First-principles data

Task: estimate the RPBE result for substitutional Mn on the Co sublattice at the Σ9 (221)[1-10] symmetric tilt boundary in fluorite CoSi2 (0.79 solute atoms per nm²) (remark: not checked against measurements; a lower, rearranged form isn't counted).
Answer: segregation energy from the same sort of site in bulk CoSi2 (negative if bound) (most stable site) -0.55 eV

Q: What does TASK give for a near-interface Si vacancy in SiO2/Si(111) (4.9 Å into the Si from interface 1, at a site bonded to 4 Si) (remark: one site in one model; shallow levels aren't counted; a nearby site is lower; a lower state of another sort isn't counted; the defect moves or rebonds away from this site)?
A: The stable charge with the Fermi level at the VBM of Si is 0.00 e and the stable charge with the Fermi level at the CBM of Si is -2 e.